DFT results

| crystal | functional | energy relative to the composition-weighted average of InP and GaP in their F-43m forms [meV per atom] |
|---|---|---|
| CuAu-ordered In0.5Ga0.5P | RPA@r2SCAN | 28.15 |